With PET-OMAD-S (machine-learned potential), we obtain for Pb₃S₂Se in I4/mmm (+1.5% axial strain in the [001] direction) a strain-induced change in total energy of 2.257 meV/atom and an axial stress under uniaxial loading (tensile positive) of 1.752 GPa.

With SevenNet-0 (machine-learned potential), we obtain for NaMo₃Se₃ in P6₃/m (-0.5% equibiaxial strain in (11-20)) a strain-induced change in total energy of 0.335 meV/atom and a half-trace of the in-plane stress tensor (compression negative) of -0.503 GPa.

Calculations on ordered Si₀.₅Ge₀.₅ in R-3m (-1% axial strain in the [11-20] direction) with DFT-PBE yield a strain-induced change in total energy of 1.003 meV/atom and an axial stress under uniaxial loading (tensile positive) of -1.414 GPa.

Calculations on ordered InSb₀.₅As₀.₅ in P-4m2 (+3% axial strain in the [001] direction) with DFT-r2SCAN yield a strain-induced change in total energy of 4.043 meV/atom and an axial stress under uniaxial loading (tensile positive) of 1.404 GPa.

With MACE-MPA-0 (machine-learned potential), we obtain for ordered Na₀.₅Li₀.₅Ba₃N in P-6m2 (+3% biaxial (0001) strain at constant perpendicular cell length) a strain-induced change in total energy of 5.220 meV/atom and a half-trace of the in-plane stress tensor (compression negative) of 0.611 GPa.

Calculations on CoZnO₂ in Cm (-1.5% equibiaxial strain in (001)) with rigid-ion Morse (force field) yield a strain-induced change in total energy of 4.036 meV/atom and a half-trace of the in-plane stress tensor (compression negative) of -3.699 GPa.

With PET-MAD-S 1.6+D3(BJ) (machine-learned potential), we obtain for ScGaN2 in P4/mmm (-0.8% uniaxial strain along [110]) a strain-induced change in total energy of 0.691 meV/atom and an axial stress under uniaxial loading (tensile positive) of -2.734 GPa.

Calculations on WMoSe4 in P-6m2 (+3.6% biaxial strain in the (0001) plane, other dimensions held) with PBE+D3(BJ) yield a strain-induced change in total energy of 33.87 meV/atom and a half-trace of the in-plane stress tensor (compression negative) of 7.208 GPa.

Calculations on Na₂Cu₄S₃ in C2/m (-1.2% equibiaxial strain in (010)) with DFT-PBEsol yield a strain-induced change in total energy of 1.419 meV/atom and a half-trace of the in-plane stress tensor (compression negative) of -1.242 GPa.

With PET-MAD-S 1.6+D3(BJ) (machine-learned potential), we obtain for 4H-silicon carbide (-3% axial strain in the [0001] direction) a strain-induced change in total energy of 15.02 meV/atom and an axial stress under uniaxial loading (tensile positive) of -15.76 GPa.

With SevenNet-l3i5 (machine-learned potential), we obtain for wurtzite AlSb in P63mc (+1% biaxial strain in the (11-20) plane, other dimensions held) a strain-induced change in total energy of 1.981 meV/atom and a half-trace of the in-plane stress tensor (compression negative) of 1.024 GPa.

Calculations on tetragonal tin monoxide (+1.2% equibiaxial strain in (001)) with rev-vdW-DF2 yield a strain-induced change in total energy of 2.337 meV/atom and a half-trace of the in-plane stress tensor (compression negative) of 1.893 GPa.

Calculations on ordered PbHf₀.₅Ti₀.₅O₃ in Pmm2 (-1% axial strain in the [010] direction) with SevenNet-l3i5 (machine-learned potential) yield a strain-induced change in total energy of 0.723 meV/atom and an axial stress under uniaxial loading (tensile positive) of -1.623 GPa.

With PET-OMAD-S+D3(BJ) (machine-learned potential), we obtain for ordered Na₀.₅Li₀.₅Ta₀.₅Nb₀.₅O₃ in R3 (-0.8% equibiaxial strain in (0001)) a strain-induced change in total energy of 0.994 meV/atom and a half-trace of the in-plane stress tensor (compression negative) of -1.830 GPa.

Calculations on ordered Sn₀.₂₅Ge₀.₇₅Te in C2/m (-1.2% axial strain in the [100] direction) with MACE-MPA-0 (machine-learned potential) yield a strain-induced change in total energy of 0.522 meV/atom and an axial stress under uniaxial loading (tensile positive) of -0.482 GPa.

Calculations on GeBi₃SbTe₇ in P3m1 (+1.2% equibiaxial strain in (0001)) with rev-vdW-DF2 yield a strain-induced change in total energy of 1.947 meV/atom and a half-trace of the in-plane stress tensor (compression negative) of 0.777 GPa.

Calculations on wurtzite CuCl in P63mc (+1% uniaxial strain along [1-100]) with PBE+D3(BJ) yield a strain-induced change in total energy of 0.083 meV/atom and an axial stress under uniaxial loading (tensile positive) of 0.133 GPa.

With PET-OMat-S (machine-learned potential), we obtain for KTlAl2F8 in Cmmm (-1% biaxial strain in the (001) plane) a strain-induced change in total energy of 1.015 meV/atom and a half-trace of the in-plane stress tensor (compression negative) of -1.176 GPa.

Calculations on Cu₂MnGaTe₄ in I-4 (-1.6% equibiaxial strain in (001)) with PET-OMat-S (machine-learned potential) yield a strain-induced change in total energy of 1.842 meV/atom and a half-trace of the in-plane stress tensor (compression negative) of -0.660 GPa.

Calculations on ordered GaAs₀.₇₅Sb₀.₂₅ in Cm (+1.5% equibiaxial strain in (001)) with GFN1-xTB (tight binding) yield a strain-induced change in total energy of 3.162 meV/atom and a half-trace of the in-plane stress tensor (compression negative) of 1.299 GPa.

With DFT-PBE, we obtain for zinc-blende ZnTe (+0.8% axial strain in the [001] direction) a strain-induced change in total energy of 0.211 meV/atom and an axial stress under uniaxial loading (tensile positive) of 0.333 GPa.

Calculations on β-Ga2O3 in C2/m (+3% uniaxial strain along [010]) with SevenNet-0+D3(BJ) (machine-learned potential) yield a strain-induced change in total energy of 6.336 meV/atom and an axial stress under uniaxial loading (tensile positive) of 6.193 GPa.

With MEAM (force field), we obtain for MnFeNi₆ in P4/mmm (-1.2% equibiaxial strain in (001)) a strain-induced change in total energy of 2.289 meV/atom and a half-trace of the in-plane stress tensor (compression negative) of -2.752 GPa.

With DFT (LDA), we obtain for w-boron nitride in P6₃mc (+1% equibiaxial strain in (10-10)) a strain-induced change in total energy of 3.750 meV/atom and a half-trace of the in-plane stress tensor (compression negative) of 10.23 GPa.